zinc-blende BP, Si_i defect, in the q = +2 charge state by DFT (PBEsol) (remark: from a small supercell, whose images affect the defect strongly; the force constants are rough) -> diagonal element of the isotropic on-site force-constant matrix of Si 16.3 eV/Å²
bare (0001)-oriented ruthenium surface, N atom (bonded to 2 H and C, and to Ru of the surface) of intact adsorbed aniline, adsorbate coverage of 0.99 per nm² by r2SCAN on r2SCAN+rVV10 geometries -> ground-state QTAIM charge of N -1.25 e, net Bader charge of the core-ionized nitrogen atom, core-hole charge included -1.34 e, gain in QTAIM electron population of the adsorbate due to the core hole (exaggerates the charge transfer) 0.70